V3IrN in Pm-3m, #221 | BEEF-vdW | cell volume per atom: 12.1 Å³ per atom
ordered SnZnSe0.5Te1.5 in R-3m, #166 | PET-OMAD-S (machine-learned potential) (remark: without LO-TO splitting) | highest-frequency Γ mode without LO–TO splitting: 144 cm-1
Sc4CSb2 in I4/mmm, #139 | PET-OMat-S (machine-learned potential) | elastic stiffness coefficient c44: 17.38 GPa | Voigt-Reuss-Hill Poisson ratio ν_VRH: 0.299 | aggregate compressional wave velocity VP: 5.067 km/s | polycrystalline shear wave velocity: 2.713 km/s | elastic-constant Debye temperature TD: 326.4 K
WMoRu5Ir in P1, #1 | HSE06 (remark: doubtful: it includes the strain energy of another functional's geometry) | formation energy: -0.18 eV/atom
C10H12Br2CuN4O2 in P-1, #2, P = 1 GPa | optB86b-vdW | calculated E_gap: 0.32 eV
MgV2O5 in Cmcm, #63, [001]–[100] shear strain: +1.12% | PBEsol | max. atomic spin moment ms: 0.984 μB | energy relative to the unstrained structure: 0.388 meV atom⁻¹ | shear component of the stress tensor: 0.868 GPa
IrCu in Pm-3m, #221 | LDA | formation energy: 0.31 eV/atom
Hf2RhZn3 in P4mm | PET-MAD-S 1.6 (machine-learned potential) (remark: without LO-TO splitting) | highest-frequency Γ mode without LO–TO splitting: 196 cm-1